| compound | symmetry | case | theory | remark | result |
|---|---|---|---|---|---|
| Ca1 I6 K2 Pb1 | No. 225 | - | r²SCAN | - | median energy of optical excitations 5.997 eV |
| ilmenite ZnSnO3 | - | shear strain of +0.75% between the [11-20] and [0001] directions | GGA-PBEsol | - | median energy of optical excitations 7.972 eV; energy difference ΔE with respect to the unstrained lattice 0.045 meV per atom; shearing stress 0.227 GPa |
| 4H-SnS2 | - | uniaxial strain ε = -1% along [11-20] | HSE06+BSE | - | median energy of optical excitations 5.516 eV |
| Br4 I2 K2 Ti1 | No. 12 | at a pressure of 6 GPa | r²SCAN | doubtful: two programs disagree under PBEsol | median energy of optical excitations 3.870 eV |
| Lu2 S3 | No. 166 | - | r²SCAN+D3(BJ) | - | median energy of optical excitations 6.164 eV |
| Cl2 Hg1 O2 Pb2 | No. 12 | under biaxial strain of +2.4% in the (010) plane, other dimensions fixed | rev-vdW-DF2 | - | median energy of optical excitations 5.812 eV; energy difference ΔE with respect to the unstrained lattice 4.620 meV per atom; mean in-plane stress σ_∥ (positive = tensile) 1.526 GPa |
| cubic perovskite KCdF3 | - | - | r²SCAN | - | median energy of optical excitations 14.20 eV |
| Ca1 Nb1 O6 V1 | No. 8 | - | GGA-PBEsol | - | median energy of optical excitations 6.110 eV |
| Al6 As1 N1 P4 | No. 156 | at a pressure of 2 GPa | GGA-PBEsol | - | median energy of optical excitations 4.765 eV |
| SnPb5O8 | P-1 | - | LAK | - | median energy of optical excitations 5.622 eV |
| Na1 S1 Se1 Y1 | No. 160 | shear strain of +4.5% between the [0001] and [1-100] directions | AM05 | - | median energy of optical excitations 5.559 eV; energy difference ΔE with respect to the unstrained lattice 3.602 meV per atom; shearing stress 1.103 GPa |
| MgAl2O4 spinel | Fd-3m | +1.5% uniaxial strain along [111], other dimensions held | r²SCAN-L | - | median energy of optical excitations 13.12 eV |